DFT results

Calculations on L12 TiCo3 in Pm-3m (-0.75% uniaxial strain along [111]) with TASK (remark: doubtful) yield a total magnetic moment per atom of 0.70 μB per atom.